LAK on r2SCAN geometries run on amorphous InGaZnO4 of low density (5.53 g/cm³), Zn atom (bonded to 4 O; 3.58 Å from the defect) (the lower in coupling of 2 such) at interstitial H (charge +1; as a hydroxyl; nearest metals Ga at 2.3 Å, Zn at 2.6 Å, Zn at 2.9 Å, Zn at 3.6 Å and Zn at 3.6 Å) (remark: such values missed their lab check; a learned potential made the glass; includes a lasting rearrangement of the glass) finished: QCC C_Q for Zn-67 = -17.4 MHz